Computed values

Compound & Space group & Method & Result \\
\hline
Na$_{2}$AsH & I4mm & DFT-r2SCAN & C$_{11}$ 48.8 GPa; C$_{12}$ 8.0 GPa; C$_{13}$ 9.1 GPa; C$_{33}$ 40.1 GPa; C$_{44}$ 7.2 GPa; C$_{66}$ 11.4 GPa \\
In$_{2}$Zr$_{2}$Hf$_{3}$ & C2/m & DFT-r2SCAN & C$_{11}$ 156 GPa; C$_{12}$ 85.2 GPa; C$_{13}$ 60.1 GPa; C$_{22}$ 146 GPa; C$_{23}$ 91.8 GPa; C$_{33}$ 168 GPa \\